Simulation summary

Compound, Case, Theory, Remark, pre-reactive complex energy relative to the separated reactants (free molecule and empty glass) [eV]
amorphous SiCN:H with a hydrogen content of 39 at.% (simulation cell Si36N22C28H54), "reaction Si-CH3 + HF → Si-F + CH4 of one molecule with one Si-CH3 bond, attack on Si bonded to 2 N and 2 C, cleaving one typical 1.87 Å bond to C that carries 3 H and 1 Si, at 107°, 111° and 115° to that bond", rev-vdW-DF2 on r²SCAN+rVV10 geometries, not checked against measurements; the glass is a bond-switching model, 0.36